Calculated properties

Compound  System  Functional  Remark  Result
antipolar orthorhombic (Pbca) ZrO2 where Sc occupies 6.25% of the cation sites and the O sublattice has 1.56% compensating and 1.56% uncompensated vacancies  unstressed, disorder represented by a single Zr30Sc2O62 quasirandom cell  LDA  not checked against measurements  pseudocubic lattice parameter, shortest axis 4.984 angstrom; middle pseudocubic lattice parameter 5.032 angstrom; largest pseudocubic lattice parameter 5.196 angstrom
amorphous oxide of In and Ga in the atomic ratio 1:5  Ga atom (bonded to 5 O; to 4 O without the defect; 3.30 Å from the defect) at an O vacancy holding one H (charge -1; as H on metal; the missing O was bonded to 3 Ga; nearest metals Ga at 1.8 Å, Ga at 1.9 Å, Ga at 2.2 Å, Ga at 3.3 Å and Ga at 3.9 Å)  r2SCAN  such values missed their lab check; a learned potential made the glass; metals trap two of the electrons, and in HSE06 such forms are almost never as stable as charge +1  gallium-71 quadrupolar coupling C_Q -27.3 MHz; asymmetry ηQ of the quadrupole coupling tensor 0.66
a-InGaZnO4 model prepared by cooling at 270 K/ps  Ga atom (bonded to 4 O; 3.08 Å from the defect) (the higher in coupling of 2 such) at an O vacancy holding two H (charge 0; as two H on metals; the missing O was bonded to 2 In and 2 Ga; nearest metals Ga at 1.8 Å, In at 2.1 Å, Ga at 2.4 Å, In at 2.5 Å and In at 3.6 Å)  HSE06 on r2SCAN geometries  such values missed their lab check; a learned potential made the glass  gallium-71 quadrupolar coupling C_Q 16.4 MHz
gaseous SiF(OH)  name: fluoro(hydroxo)silicon  ωB97X-D3(BJ)  -  charge on the Si atom from Hirshfeld population analysis (HPA) 0.36 e; charge on the F atom from Hirshfeld population analysis (HPA) -0.23 e; Hirshfeld charge on the hydroxyl group -0.13 e